Computed values

Task: estimate the HSE06@PBE result for an ultrathin sheet of NaLiNb2Br12 [Pc] (2-layer stack).
Answer: computed Eg 2.77 eV